O vacancy plus N close to the interface between Al₂O₃ and the cation-terminated (001) face of In₀.₅Ga₀.₅As, 0.1 Å into the In0.5Ga0.5As from interface 1, the upper cation-terminated (001) face of In0.5Ga0.5As against Al2O3; DFT (r2SCAN) (remark: one site in one model; one charge is only metastable; includes a wider rearrangement of the stack; the same calculation in HSE06 missed its lab check); transition level above valence band of In0.5Ga0.5As (+1/0) 0.29 eV; transition level above valence band of In0.5Ga0.5As (+1/-1) 0.20 eV